| crystal | space group | functional | ΔE_f [eV atom⁻¹] |
|---|---|---|---|
| C14H4N4F6 | P-1 | r2SCAN+rVV10 | -0.5 |
| Sn2LiBr6 | Pnnm | r2SCAN+rVV10 | -0.9 |